DFT results

r2SCAN+rVV10 gives a free-standing (111) film of 5 cation layers cut from polar orthorhombic (Pca21) Hf0.5Zr0.5O2 (polar axis c, Hf and Zr in alternate planes, at -3% biaxial strain, bare, faces named by its polarization as cut) (remark: not checked against measurements; the film left that phase as it relaxed, and what it became depends on the search) an average bond length d_avg of O coordinated to 3 metal atoms at the surface with negative polarization charge of 2.19 Å, a mean atoms-in-molecules (AIM) charge per O atom bonded to 3 cations at the negative (P−) polar face of -1.34 e, an average bond length d_avg of O coordinated to 4 metal atoms at the surface with negative polarization charge of 2.21 Å and a mean atoms-in-molecules (AIM) charge per O atom bonded to 4 cations at the negative (P−) polar face of -1.34 e. r2SCAN+rVV10 gives an unsupported 5-cation-layer (111) slab cleaved from ferroelectric o-ZrO2 (Pca21) (top and bottom surfaces each with 5 adsorbed H2O per 46 Å² cell, polar direction c) (remark: not checked against measurements) a mean cation–O bond length for 3-coordinate O on the positively polarized surface of 2.12 Å, an average Bader charge on O atoms bonded to 3 cations at the positively polarized surface of -1.32 e, a mean cation–O bond length for 4-coordinate O on the positively polarized surface of 2.21 Å, an average Bader charge on O atoms bonded to 4 cations at the positively polarized surface of -1.35 e, a mean M–(μ_1-OH) distance on the P+ side of 2.14 Å and an average Bader charge of OH coordinated to 1 cation on the positively polarized surface of -0.70 e. r2SCAN+rVV10 predicts that a free-standing (011) film of 8 cation layers cut from polar orthorhombic (Pca21) HfO2 (polar axis c, with 2 × (OH⁻ added on the positive face and H⁺ added on the negative face) per 37 Å² cell) (remark: not checked against measurements; it may have no barrier to the lower form; only metastable) has a mean cation–O bond length for 3-coordinate O on the positively polarized surface of 2.11 Å, an average Bader charge on O atoms bonded to 3 cations at the positively polarized surface of -1.30 e, an average M–(μ_2-OH) bond length at the P+ surface of 2.25 Å and an avg. Bader partial charge of OH (bound to 2 cations, positive polar surface) of -0.71 e.